compound; system; functional; remark; result
InGaZnO4 in a low-density amorphous state at 5.53 g/cm³; "Zn atom (bonded to 4 O; 3.74 Å from the defect) at interstitial H (charge -1; as a hydroxyl; nearest metals Ga at 2.3 Å, Zn at 2.4 Å, Zn at 2.7 Å, Ga at 2.8 Å and In at 2.9 Å)"; r2SCAN; "such values missed their lab check; a learned potential made the glass; metals trap two of the electrons, and in HSE06 such forms are almost never as stable as charge +1"; "nuclear quadrupole coupling constant C_Q of ⁶⁷Zn 23.7 MHz; asymmetry ηQ of the quadrupole coupling tensor 0.82"
a-InGaZnO (In:Ga:Zn = 1:2:1); "Zn atom (bonded to 4 O; to 5 O without the defect; 2.24 Å from the defect) at an O vacancy (charge +2; the missing O was bonded to 2 Ga and 1 Zn; nearest metals Zn at 2.2 Å, Ga at 2.3 Å, Ga at 2.3 Å, Ga at 3.0 Å and Ga at 3.2 Å)"; LAK on r²SCAN geometries; "such values missed their lab check; a learned potential made the glass"; nuclear quadrupole coupling constant C_Q of ⁶⁷Zn 28.7 MHz
amorphous In-Zn oxide (In:Zn = 1:3); "Zn atom (bonded to 4 O; 3.96 Å from the defect) at an O vacancy holding one H (charge +1; as H on metal; the missing O was bonded to 1 In and 3 Zn; nearest metals Zn at 2.0 Å, Zn at 2.0 Å, In at 2.4 Å, Zn at 2.4 Å and Zn at 3.2 Å)"; HSE06 on r²SCAN geometries; "such values missed their lab check; a learned potential made the glass"; nuclear quadrupole coupling constant C_Q of ⁶⁷Zn 21.9 MHz